PET-MAD-S 1.6 (machine-learned potential) gives ordered CdS0.2Te0.8 (C2/m, no. 12) a volume of 26.8 Å³ per atom.
M06-SX gives CoSn (Pm-3m) a volume of 15.8 Å³ per atom.